Computed values

| crystal | space group | case | theory | remark | result |
|---|---|---|---|---|---|
| H-capped Si(111) (one H per first-layer Si) functionalized with 7.8 I per nm² by displacement of H | - | recoil ejection of SiI from the surface, kick along the outward normal to the group SiI as a whole, which has 3 Si-Si bonds to the surface and whose Si lies 2.45 Å below the highest atom, 1.15 nm² cell at 0 K, one trajectory after a recoil of 29.07 eV, the departing fragment being the kicked atoms with any ligands that hung on them, less any that have broken away | r²SCAN molecular dynamics | - | surface-ward force on the departing fragment at 8.79 fs 2.89 eV/Å; surface-ward force on the departing fragment at 17.8 fs 3.99 eV/Å; surface-ward force on the departing fragment at 26.89 fs 2.79 eV/Å; surface-ward force on the departing fragment at 36.05 fs 1.95 eV/Å; surface-ward force on the departing fragment at 45.33 fs 1.45 eV/Å; surface-ward force on the departing fragment at 54.75 fs 1.39 eV/Å |
| W(110)-(2×1)-O surface (0.5 ML, threefold hollow sites) | - | reaction H2O → OH* + H* (dissociative adsorption), lateral cell area of 1.13 nm² | r²SCAN+rVV10 | - | TS bond length of the H–O bond that is cleaved 1.19 Å; lower bound on ν_imag at the transition state 819 cm^-1 |
| amorphous In-Zn-O with In:Zn = 5:1 | - | O atom (bonded to 2 In and 2 Zn at 2.01 to 2.27 Å), quenched sample no. 5, free of defects | r²SCAN with semicore states | such values missed their lab check; a learned potential made the glass | ¹⁷O C_Q 3.68 MHz |
| isolated Ag atom adsorbed at the B-type ledge of Pt(111) (triangular microfacet geometry) | - | - | RPBE | the same calculation in r2SCAN+rVV10 missed its lab check on barriers; the program warned about an electronic state | terrace migration energy for hopping, upper terrace 0.089 eV; E_a for hopping along the step foot 0.229 eV; hopping barrier for interlayer transport down the step, measured from the upper-edge site 0.254 eV; ES barrier for descent by hopping, E_saddle(step) − E_saddle(terrace) 0.149 eV |
| rhombohedral lanthanum aluminate | R-3c | substitutional Cu on the Al site (Cu_Al), total spin moment of 1 μB in the +1 charge state and 2 μB in the 0 charge state | DD-r²SCAN | such values missed their lab check | effective harmonic phonon energy of the q = +1 potential energy curve in the +1/0 configuration coordinate diagram 38 meV; reorganization energy in charge state 0, from the optimized geometry of charge state +1 0.91 eV; Huang-Rhys parameter for charge state 0, from the relaxed geometry of charge state +1 17; effective harmonic phonon energy of the q = 0 potential energy curve in the +1/0 configuration coordinate diagram 46 meV; FWHM at 0 K of the luminescence from electron capture by a centre of charge +1 0.56 eV |
| atomic H adsorbed on Si-terminated TaSi2(10-12) precovered with 5.9 Si per nm² | - | 1.53 nm² cell | rev-vdW-DF2 | the search may have missed a lower arrangement of the layer | d(H_ads–Si_surf), shortest 1.50 Å |
| amorphous In-Zn-O with In:Zn = 2:1 | - | In atom (neighbours O at 2.10, 2.19, 2.21 and 2.28 Å; H at 1.81 Å; nearest metal In at 3.02 Å; 1.81 Å from the defect) at an O vacancy holding two H (charge 0; as two H on metals; the missing O was bonded to 4 In; nearest metals In at 2.1 Å, In at 2.3 Å, In at 2.4 Å, In at 2.8 Å and Zn at 3.7 Å) | r²SCAN | such values missed their lab check, which had only other elements; a learned potential made the glass | ¹¹⁵In C_Q -259 MHz; electric-field-gradient (EFG) asymmetry η 0.64 |
| monoclinic Hf0.5Zr0.5O2, space group P21/c, anion-doped with nitrogen (3.12% of anion sites) and containing 1.56% compensating oxygen vacancies | - | epitaxially strained to the (111) plane of the polar phase at +2% biaxial strain, in its own lowest-energy orientation, single Hf16Zr16O61N2 SQS | r²SCAN | not checked against measurements | min(a_pc, b_pc, c_pc) 4.977 Å; second-longest pseudocubic lattice parameter 5.143 Å; longest pseudocubic lattice constant 5.332 Å |
| wurtzite ZnO with 8.33% Cd on the cation sublattice | - | (0001) growth plane, 0% biaxial strain, disorder represented by a single quasi-random Zn44Cd4O48 supercell | r²SCAN | the same calculation in HSE06 missed its lab check | theoretical energy gap (counting any defect levels) 1.08 eV |
| amorphous oxide with a metal composition of In:Ga:Zn = 2:1:2 | - | O atom (bonded to 1 In and 3 Zn at 1.93 to 2.21 Å), quenched sample no. 5, free of defects | LAK on r²SCAN geometries | such values missed their lab check; a learned potential made the glass | ¹⁷O C_Q 1.68 MHz |
| thermal ALD of ZrSi2 on Si-terminated ZrSi2(021) (axes c < a < b) from Zr(CH3)2Cp2, then Si2H6 | - | doses: 10 Pa for 2 s then 100 Pa for 10 s, with 5 s purges | a mean-field microkinetic model on optB88-vdW//rev-vdW-DF2 (worse than guessing on published processes) | this model missed its lab check; the model has no sink for the precursor's carbon, so any that stays limits growth; no growth of ZrSi2, with solid SiC favoured; that may be false, as this functional puts deposition too far uphill | net Si atom uptake per ALD cycle at 400 °C 0.010 atoms/nm²; net Zr atom uptake per ALD cycle at 400 °C 0.0051 atoms/nm² |
| diamond-cubic germanium | Fd-3m | vacancy–Sb complex (V_Ge–Sb_Ge), most stable geometry for each charge state | DD-r²SCAN | - | defect relaxation volume for q = 0 -8.0 Å³; lower bound over defect orientations of the formation energy change per unit tensile biaxial strain in the (001) plane, defect charge 0 8 meV/%; maximum dE_f/dε over defect orientations for biaxial tensile strain in the (001) plane, charge state 0 128 meV/%; strain derivative of the defect formation energy for uniaxial stress along [110] (tensile strain positive), charge state 0, minimum over defect orientations -13 meV/%; strain derivative of the defect formation energy for uniaxial stress along [110] (tensile strain positive), charge state 0, maximum over defect orientations 125 meV/% |
| solid Fe(phen)2(CNS)2 | - | molecular crystal, space group Pbcn, 4 formula units per primitive cell | rev-vdW-DF2 | this method missed its lab check on differences between like compounds; this functional's sublimation energies depend on the pseudopotentials | electronic sublimation energy (no vibrational corrections) 264.1 kJ mol⁻¹; subl. enthalpy (298 K, ΔE_static − 2RT approximation) 259.1 kJ mol⁻¹; E_coh (relative to isolated molecules at the in-crystal geometry) 277.2 kJ mol⁻¹; energy change upon gas-phase geometry optimization of a molecule extracted from the crystal -13.1 kJ mol⁻¹ |
| single Mg adatom on the Ta(110) surface | - | unreacted with the surface | r²SCAN+rVV10 | this method missed its lab check | adsorption energy relative to the isolated gas-phase atom (positive = exothermic) 2.36 eV |
| entrance-channel complex of the gas-phase InH(CH3)2 + AlH3 → InH2(CH3) + AlH2(CH3) exchange reaction | - | in the singlet electronic state | ωB97X-D3(BJ) | - | r(In–C) of the scissile bond 2.13 Å; In-C Mayer bond order (bond broken by the reaction) 1.07; r(Al–H) of the scissile bond 1.72 Å; Al-H Mayer bond order (bond broken by the reaction) 0.60; distance between the In and H atoms that become bonded in the reaction 1.97 Å; In-H MBO (bond formed on reaction) 0.34 |
| α-cristobalite SiO2(101) slab with single (Q3) silanols at a coverage of 4.9 nm⁻² | - | N atom (in C8H17N2Ni; bonded to 2 C and Ni; accepting an H bond from O; one of 2 alike) of the adsorbed product of the step O-H* + Ni(iPr-amd)2 → O-Ni(iPr-amd)* + HiPr-amd (iPr-amd = N,N'-diisopropylacetamidinato), areal coverage of 0.61 per square nanometer | HSE06 ΔSCF on r²SCAN+rVV10 geometries | its lab check passed, but had no case like this; the product may have lower forms | N 1s binding energy (referenced to the vacuum level of the adsorbate-free surface, calibrated to one measured line) 403.63 eV |
| C on Ga's site with added H near the interface of Al2O3 on cation-terminated In0.5Ga0.5As(001) | - | depth 2.9 Å in In0.5Ga0.5As from interface 1, upper cation-terminated In0.5Ga0.5As(001)/Al2O3 interface | TASK | one site in one model; a metastable level in HSE06; includes a wider rearrangement of the stack; the same calculation in HSE06 missed its lab check | E_t − E_v (-1/-2), In0.5Ga0.5As 0.70 eV |
| α-quartz germania | P3121, No. 152 | Gd incorporated on the Ge sublattice | HSE06 | - | minimum Gd–O interatomic distance in charge state -1 2.14 Å; off-centre displacement of the Gd atom at charge -1 0.27 Å |
| amorphous Ga-Zn-O with Ga:Zn = 2:1 | - | Ga atom (bonded to 4 O; 3.56 Å from the defect) at an O vacancy holding one H (charge +1; as H on metal; the missing O was bonded to 2 Ga and 1 Zn; nearest metals Ga at 1.6 Å, Zn at 2.4 Å, Ga at 2.4 Å, Ga at 3.1 Å and Ga at 3.1 Å) | r²SCAN | not checked against measurements; a learned potential made the glass; without the cell's charged background, about 0.2 eV higher per unit of positive charge; with the core hole its sign may differ | initial-state chemical shift of the Ga 1s binding energy from its mean in the defect-free film 0.36 eV; initial-state gallium 1s core-electron binding energy minus that of the same atom without the defect 0.04 eV |
| vacant O site in amorphous In–Ga–Sn oxide (In:Ga:Sn = 4:1:1) | - | mean over sites, E_F = E_CBM, vs. ½O2 | HSE06 (relaxed in HSE06) | a learned potential made the glass; not checked against measurements; some of its traps are shallow in r2SCAN, and may ionise in a larger cell | E_form, charge state 0 3.35 eV |
| otherwise clean AlAs(110) | - | reaction Cl* + H* → HCl(g) (recombinative desorption) at two top atoms that face each other across a trough (Al-Cl and As-H), 1.36 nm² cell | HSE06-D3(BJ)//r²SCAN+rVV10 | its k-points omit Γ, so the gap may be too wide | theoretical band gap of the thin slab before the reaction step (surface states included) 2.16 eV; highest occupied orbital energy E_HOMO of the unreacted slab (vacuum level at zero) -6.09 eV; slab ε_LUMO referenced to the vacuum level (before reaction) -3.93 eV; theoretical electronic gap of the thin slab model with its surface states following the reaction and release of any volatile product 2.20 eV; top of the slab's occupied states referenced to vacuum after the step once any gaseous product has left -6.00 eV; slab ε_LUMO referenced to the vacuum level (after the step, any evolved gas removed) -3.79 eV |
| elementary step CH3CHCH2* + * → CH2CHCH2* + H* on NiAl(100) with Al termination | - | - | optB88-vdW//rev-vdW-DF2 | not checked against measurements | reaction energy at infinite separation of the adsorbed species -0.38 eV |
| amorphous In-Ga-O with In:Ga = 1:1 | - | O atom (bonded to 2 In and 1 Ga; 1.80 Å from the defect) at interstitial H (charge +1; as a hydroxyl; nearest metals In at 2.7 Å, In at 2.7 Å, In at 2.8 Å, Ga at 3.0 Å and Ga at 3.4 Å) | r²SCAN | such values missed their lab check; a learned potential made the glass | ¹⁷O C_Q 3.25 MHz; electric-field-gradient (EFG) asymmetry η 0.70 |
| Si0.5Ge0.5(100)-(2×1), with one Cl on each dimer atom | - | etch step (*Si)GeCl3 + Cl(g) → *Si• + GeCl4(g) (Cl• breaking the last Ge-Si back bond, from the Ge side; once the site has reacted with 2 Cl2), at a site where one Ge atom starts bonded to Cl at 2.17, Cl at 2.18, Cl at 2.19, Si at 2.53 Å, 1.22 nm² cell | r²SCAN+rVV10 | not checked against measurements; includes the strain of a crowded layer; one random arrangement of the alloy; without the halogen atom's spin-orbit coupling | energy of adsorption before the reaction step (negative if bound) -0.36 eV; ΔE (separated reactants → separated products) -3.65 eV; final-state energy before desorption, relative to the separated reactants -4.00 eV |